hybrid DFT (HSE06) gives BaGe<sub>2</sub>P<sub>2</sub>(001) surface (space group No. 105) (terminated by half a layer of Ba over Ba and 2 Ge, from the bulk band edges) an ionization energy of 2.6 eV.
r2SCAN+rVV10 gives the (110) surface of C22H20CuN4O6 (space group P-1) (ending in H (out of C2H) over 2 H (out of C2H3), C (out of CH2), H (out of OH2), OH (out of OH2), C, C, H, O, 2 H (out of CH2), C2H (out of C2H3), C2H, 2 C (out of C2H) and CN, from the bulk band edges) an ionization energy of 5.2 eV.
hybrid DFT (HSE06) predicts that tellurium(10-11) surface (space group No. 148) (terminated by Te over Te, Te, Te and Te, from the bulk band edges) has an ionization energy of 5.0 eV. Experimentally, Te (P3121) has an ionisation energy of 4.9 eV (sum of gap and electron affinity).
hybrid DFT (HSE06) gives the (100) surface of ErPS (space group Pnma) (ending in P over ErS, from the bulk band edges) (remark: 4f levels left out) an ionization energy of 4.6 eV.
hybrid DFT (HSE06) gives tristrontium aluminate(101) surface (space group No. 139) (terminated by AlO over O, from the bulk band edges) an ionization energy of 5.1 eV.
DFT (r2SCAN) predicts that CuNbO<sub>3</sub>F(100) surface (space group No. 2) (terminated by F over CuNbO<sub>2</sub>, from the bulk band edges) has an ionization energy of 7.6 eV.
hybrid DFT (HSE06) predicts that the (010) surface of TaWO4 (space group Cmmm) (ending in O over TaWO2, from the bulk band edges) has an ionization energy of 4.4 eV.
r2SCAN+U+rVV10 gives the (010) surface of MnInF3 (space group P-1) (ending in F over In, from the bulk band edges) an ionization energy of 4.6 eV.
DFT (r2SCAN) gives CaSi<sub>2</sub>B<sub>2</sub>O<sub>8</sub>(001) surface (space group No. 2) (terminated by O over O and O, from the bulk band edges) an ionization energy of 7.8 eV.
DFT (r2SCAN) predicts that indium vanadate-I(001) surface (terminated by 2 O over In, from the bulk band edges) has an ionization energy of 7.7 eV.
r2SCAN+rVV10 gives Ba<sub>3</sub>Al<sub>2</sub>S<sub>6</sub>(001) surface (space group No. 15) (terminated by Ba over S, from the bulk band edges) an ionization energy of 5.3 eV.
hybrid DFT (HSE06) predicts that β-boric oxide(010) surface (space group No. 36) (terminated by O over B, from the bulk band edges) has an ionization energy of 9.2 eV.
r2SCAN+rVV10 gives ordered In<sub>0.25</sub>Al<sub>0.75</sub>Sb(100) surface (space group No. 215) (terminated by half a layer of InAl over 2 Sb, from the bulk band edges) an ionization energy of 5.0 eV.
r2SCAN+rVV10 predicts that BiIn<sub>2</sub>GaS<sub>6</sub>(20-1) surface (space group No. 11) (terminated by S over BiS, from the bulk band edges) has an ionization energy of 6.3 eV.
hybrid DFT (HSE06) gives the (11-2) surface of Ba2Cd(BO3)2 (space group C2/m) (ending in O over O and Ba, from the bulk band edges) an ionization energy of 5.8 eV.
hybrid DFT (HSE06) predicts that AgOF(010) surface (space group No. 2) (terminated by F over Ag, from the bulk band edges) has an ionization energy of 6.5 eV.
r2SCAN+U predicts that VP<sub>2</sub>O<sub>7</sub>(010) surface (space group No. 43) (terminated by O over P, from the bulk band edges) has an ionization energy of 8.2 eV.
hybrid DFT (HSE06) gives C<sub>2</sub>H<sub>5</sub>KN<sub>3</sub>O<sub>3</sub>PS<sub>2</sub>(1-10) surface (space group No. 2) (terminated by S over half a layer of H and HN, from the bulk band edges) an ionization energy of 6.6 eV.
hybrid DFT (HSE06) predicts that monoclinic nickel diphosphide(001) surface (terminated by P over Ni, from the bulk band edges) has an ionization energy of 5.9 eV.
r2SCAN+rVV10 gives copper aluminum telluride(001) surface (space group No. 6) (terminated by Te over CuAl, from the bulk band edges) an ionization energy of 4.6 eV.
r2SCAN+U predicts that the (10-11) surface of Ba3NiSb2O9 (space group P63/mmc) (ending in half a plane of Ni over Ba2O5, from the bulk band edges) has an ionization energy of 5.4 eV.
DFT (r2SCAN) predicts that the (01-11) surface of CaZn2N2 (space group P-3m1) (ending in N over CaZn2, from the bulk band edges) has an ionization energy of 3.1 eV.
hybrid DFT (HSE06) predicts that Cr(BF<sub>4</sub>)<sub>2</sub>(10-1) surface (space group No. 15) (terminated by F over F and B, from the bulk band edges) has an ionization energy of 8.1 eV.
hybrid DFT (HSE06) predicts that the (110) surface of FeAs2 (space group Pnnm) (ending in As over As and 2 Fe, from the bulk band edges) has an ionization energy of 5.8 eV.